First-principles data

According to PBEsol, CsInTe₂ [Ama2] has a calculated band gap of 1.24 eV. Measurements on CsInTe2 (I4/mcm) find a band gap of 2.16 eV.
According to GW (G0W0 from PBEsol), thortveitite-type indium disilicate has a calculated band gap of 5.00 eV.
At the rVV10 level, C₁₅H₂₆O₃S [P1] (under an applied pressure of 1 GPa) (remark: doubtful: the cell may not be fully relaxed) shows a calculated band gap of 4.20 eV.
At the PBEsol0 level, V₂MoO₈ [Cmm2] shows a calculated band gap of 2.73 eV.
At the PBEsol level, LiMgAg₂Au₃ [C2] shows a calculated band gap of 0.00 eV.
According to HSE06, alpha-NbO2 [I41/a] (-1% biaxial strain in the (001) plane) has a calculated band gap of 1.56 eV. In the lab, unstrained NbO2 (I41/a) shows a band gap of 0.88 eV.
According to GLLB-SC, NaAg₂AlCl₆ [R3] (+0.8% isotropic strain within the (10-10) plane) has a calculated band gap of 5.27 eV.
According to PBEsol, Ir₇RhNi₂ [P3m1] (uniaxial [0001] strain of -3%) has a calculated band gap of 0.00 eV.
According to r2SCAN+D3(BJ), Xe [Fm-3m] has a calculated band gap of 6.93 eV. In the lab, Xe (solid, Fm-3m) shows a band gap of 9.3 eV (55 K).
At the HSE06 level, AlMo [R-3m] shows a calculated band gap of 0.00 eV.
At the MN15 level, MgCd5Te6 [P3m1] (on the lattice of MgZn5Te6) shows a calculated band gap of 3.21 eV.
According to PBEsol, PtTl2F6 [P-3m1] (-1.5% uniaxial strain along [1-100]) has a calculated band gap of 2.23 eV.
At the HSE06+D3 level, C₄H₁₁NO₂Te [Pmn2₁] shows a calculated band gap of 4.35 eV.
At the HSE06 level, ZrMo₂O₈ (zirconium molybdate) [P-3m1] shows a calculated band gap of 4.51 eV.
According to DD-r2SCANH+SOC, C5H4F2OS2 [C2/c] has a calculated band gap of 6.35 eV.
At the r2SCAN+rVV10 level, BaZrPbO₅ [C2/c] shows a calculated band gap of 1.55 eV.
At the HSE06 level, LiZrNiIn [F-43m] shows a calculated band gap of 0.83 eV.
According to MS1, Sc₃Se₂S [Immm] has a calculated band gap of 0.00 eV.
At the HSE06 level, PuIn₂ [Cmmm] (remark: not the ground state) shows a calculated band gap of 0.00 eV.
At the PBEsol level, BaCaBi [P4/nmm] shows a calculated band gap of 0.00 eV.
At the r2SCAN+rVV10 level, Ta₅WNb₆ [Immm] shows a calculated band gap of 0.00 eV.
At the HSE06 level, Li3SbS3 [R-3] (-1% biaxial strain in the (0001) plane) shows a calculated band gap of 2.65 eV.
At the HSE06 level, LiCuAlGaSe₄ [Ama2] shows a calculated band gap of 1.63 eV.
At the PBEsol level, In₂Al₄As₅P [P3m1] (fixed Ga₂Al₄As₅P cell) shows a calculated band gap of 0.88 eV.